compound & space group & case & theory & net spin moment [μ_B/atom] \\
\hline
LaMnNP & P4/nmm & -1.5% biaxial strain in the (001) plane & DFT-HSE06 & 0.48 \\
IrCo5Ni & Cmmm & +3% biaxial strain in the (100) plane, other dimensions held & DFT-r2SCAN & 1.57 \\